HSE06 gives AsCs2GeSb in P-1 a computed smallest direct band-gap energy Eg,dir of 1.46 eV. r2SCAN+rVV10 predicts that Tl5Se2Cl in I4/mcm has a density of 8.66 g/cc, an E_hull (compound itself excluded from the hull) of 5 meV per atom and a cohesive energy of 2.94 eV/atom. r2SCAN gives NaCa3Rh3H12 in R-3m a density of 3.35 g/cc, an E_hull (compound itself excluded from the hull) of 857 meV per atom, a cohesive energy of 2.48 eV/atom and a DOS at the Fermi level of 0.24 per eV per atom. HSE06 predicts that HgSbS3 in P-1 has a computed smallest direct band-gap energy Eg,dir of 2.19 eV. r2SCAN+rVV10 predicts that Hf2NZn in P63/mmc has a main component Vzz of the zinc EFG tensor of -11.58 10²¹ V/m², a zinc quadrupole asymmetry parameter of 0.00, a highest ⁶⁷Zn NQR frequency of 10.25 MHz and a quadrupole coupling constant of ⁶⁷Zn of 34.17 MHz. r2SCAN+rVV10 gives ClNbO4 in P21 a static dielectric constant of 35.1. r2SCAN+rVV10 with independent particles and G0W0's gap, where absorption reaches 1 per μm gives ordered KSn0.5Ge0.5H3 in Pm (gap: G0W0, wavelength: 1550, thickness: 500) (remark: by direct transitions alone, 0.16 eV above the indirect gap) an E(α = 1 μm⁻¹) of 3.94 eV. r2SCAN gives ClLi5S2 in R3m a ΔHf of -1.61 eV/atom.